Formula  Symmetry  System  Functional  Remark  Result
gas-phase ion-pair formation e⁻ + SiMeBr2 → SiBr2⁻ + CH3⁺ + e⁻  -  -  ωB97M-V//ωB97X-D3(BJ)  not checked against measurements  thermochemical onset at 0 K 10.33 eV
oxygen-deficient ferroelectric o-phase ZrO₂ (Pca2_1), uncompensated, O-site vacancy fraction 3.12%  -  (111) film at -2% biaxial strain, Zr32O62 cell, single domain, axis 1 the long one and 3 along the polarization as counted from fluorite  PBEsol  not checked against measurements  d33,f (clamped film, out-of-plane) -3.26 pm/V
(010) 180° domain wall in orthorhombic Pca21 Hf₀.₉₆₄La₀.₀₁₈Ta₀.₀₁₈O₂  -  with the tetragonal pattern reversed and the polar layers in register, which is locally Pbca, one random arrangement of 168 sites  PBEsol on r2SCAN+rVV10 geometries  not checked against measurements; its three steps pass no La  mean barrier for the wall to move one step, held flat (with oxygen crossing the cation plane) 283 mJ/m²
As2Se3  C2/m  Sb on As's site, on the 4i site with 3 Se neighbours at a mean 2.47 Å  DD-RSH-CAM  -  r_min(Sb–Se), charge state q = 0 2.59 Å; Sb dopant offset from the lattice site at q = 0 0.21 Å